1. VMoS$_{4}$F (space group P1, No. 1): r2SCAN+rVV10 ΔH$_{f}$ -1.29 eV per atom